First-principles data

Calculations on Y$_2$FeSbO$_7$ [Imma] with r2SCAN yield a magnetic moment of 0.00 μB/atom.
Calculations on NaBiH$_6$ [R$\bar{3}$] (+1.5% equibiaxial strain in (0001), other strain components zero) with PBEsol (remark: doubtful) yield a density of states within about 0.2 eV of the Fermi level of 0.073 states/eV per atom.
Calculations on Sr$_2$ZrPbO$_6$ [Pmm2] with HSE06@PBE yield a theoretical band gap of 2.28 eV.
Calculations on Ce$_3$Tl [Pm$\bar{3}$m] with r2SCAN yield a magnetic moment of 1.00 μB/atom.
Calculations on BiSb$_3$Te$_6$ [R3m] (+1% isotropic strain within the (0001) plane) with LDA yield a volume of 31.7 Å³/atom.
With MACE-MPA-0 (machine-learned potential), we obtain for GeCS4 [I-4] an elastic constant C44 of 20.75 GPa, a Poisson's ratio (Hill average) of 0.286, a longitudinal speed of sound in a polycrystal of 4.257 km/s, a transverse speed of sound in a polycrystal of 2.330 km/s and an elastic Debye temperature of 282.6 K.
With MS2, we obtain for Cs3NbAl2C3 [P-62m] (remark: doubtful: it includes the strain energy of another functional's geometry) a formation energy of 0.52 eV/atom.
With PBE, we obtain for zinc blende silicon carbide (-1% isotropic strain within the (001) plane) an energy relative to the unstrained cell of 2.894 meV/atom and a mean in-plane stress, positive in tension of -4.413 GPa.
In experiments on AlN (phase not stated), the band gap is 6.0 eV (gate dielectric). Calculations on AlN [Fm-3m] with PBE0@PBE yield a theoretical band gap of 6.71 eV.
Calculations on CoPtSi$_4$ [I4$_1$/amd] with PBE yield a density of states within about 0.4 eV of the Fermi level of 0.207 states/eV per atom.
Calculations on YTaAg3Ga3 [P-4m2] (+1% biaxial strain in the (110) plane) with PBE (remark: doubtful) yield a density of states within about 0.2 eV of the Fermi level of 0.511 states/eV per atom.
In the lab, CdS (P63mc) at ambient pressure shows an electronic permittivity of 5.38 and a refractive index of 2.32. With PBE, we obtain for CdS (cadmium sulfide) [P6$_3$/mmc] (at 3 GPa) (remark: doubtful) a mean electronic relative permittivity of 9.474 and a long-wavelength refractive index (mean over directions) of 3.078.
Calculations on SnPtS$_4$ [C2/m] (+1.5% isotropic strain within the (001) plane) with PBE+D3(BJ) (remark: without LO-TO splitting) yield a highest zone-center phonon of 329 cm-1.
With PBE, we obtain for Cd2SeTe [R3m] (remark: doubtful: the gap is so narrow that the bands may be crossed or inverted) a theoretical smallest direct gap of 0.140 eV.
Calculations on Sc2AlN3 [I4/mmm] with GW (G₀W₀@PBE) yield a theoretical band gap of 1.32 eV.
Calculations on AgGaSeS [I212121] (-1% biaxial strain in the (001) plane) with PET-MAD-S 1.6 (machine-learned potential) yield a volume of 23.0 Å³/atom.